Simulation summary

Ba3Y2MoO9 (space group P-3m1) was studied in r²SCAN, where its compression modulus equals 130 GPa. Within r²SCAN, Sc3Ir2Si4 (space group Pnma, no. 62) is found to have a 3d-projected local density of states at the Fermi level per eV per scandium atom of 0.55, a 5d-projected local density of states at the Fermi level per eV per iridium atom of 0.35 and a 3p-projected local density of states at the Fermi level per eV per silicon atom of 0.18. Cs2CrCl6 (space group P6_3mc, no. 186) was studied in r2SCAN+U+rVV10, where its mean Bader atomic volume of cesium equals 34.7 Å^3, its mean Bader atomic volume of chromium equals 8.3 Å^3 and its mean Bader atomic volume of chlorine equals 29.2 Å^3. SrCa2RhO6 (space group P21/c) was studied in HSE06, where its calculated minimum direct energy gap equals 1.55 eV. C20H18F4N2NiO6 (space group P-1) was studied in r2SCAN+rVV10, where its stiffness coefficient c44 equals 10.2 GPa, its stiffness coefficient c55 equals 15.1 GPa, its stiffness coefficient c66 equals 9.1 GPa, its stiffness coefficient c14 equals 3.5 GPa, its stiffness coefficient c15 equals -8.3 GPa and its stiffness coefficient c16 equals -3.6 GPa. Within r²SCAN, TaVMo3 (space group Cmcm) is found to have an avg. Bader charge (Ta) of 0.44 e, an avg. Bader charge (V) of 0.69 e and an avg. Bader charge (Mo) of -0.38 e. Within r2SCAN+rVV10, Fe2VSe3 (space group P2_1/m, no. 11) is found to have a me* along b of 4.1 mₑ and an effective mass of electrons along the crystallographic c axis of 9.5 mₑ. GdScGeH (space group I4/mmm, no. 139) was studied in r²SCAN, where its ρ × λ (worst axis) equals 53.5 ×10⁻¹⁶ Ω m².